First-principles data

With LAK with a full core hole on r2SCAN geometries, we obtain for an O atom (neighbours Ga at 1.88 Å (which has 4 O), Zn at 1.97 Å (4 O), In at 2.06 Å (4 O); 2.78 Å from the defect) at an O vacancy (charge +2; the missing O was bonded to 3 In and 1 Ga; nearest metals Ga at 2.1 Å, In at 2.3 Å, In at 2.4 Å, In at 2.5 Å and Zn at 3.1 Å) in glassy InGaZnO₄ (1 eV broadening, energy scale calibrated to ZnO's measured peak) (remark: not checked against measurements; a learned potential made the glass; includes a lasting rearrangement of the glass) an O K-edge σ_abs at peak 1 of 2 of 1.14 Mb and a σ_peak (O K-edge, 2nd of 2 peaks) of 0.77 Mb.